Calculated properties

Q: What does r²SCAN give for triclinic Ba$_{5}$Ti$_{2}$N$_{6}$ (P-1, no. 2)?
A: The bulk modulus B is 64 GPa.